DFT results

r²SCAN gives OsTe2 [Pa-3, No. 205] a states at the Fermi level of 0.015 per eV per atom.